First-principles data

C6H16CoN10O8 in P-1, +3.6% biaxial strain in the (001) plane, other dimensions held by r2SCAN0 => net magnetic moment 0.1 μB per atom
TaRhCu4 in F-43m by r2SCAN-L => volume 13 Å³ per atom